First-principles data

Rh(CH$_2$CHCH$_2$)$_2$/Rh(100) by rev-vdW-DF2 -> net QTAIM charge on the adsorbate -0.26 e, ΔΦ (after minus before adsorption) at one adsorbate per 1.16 nm² -1.04 eV, harmonic ν$_{max}$ of the adsorbate 3088 1/cm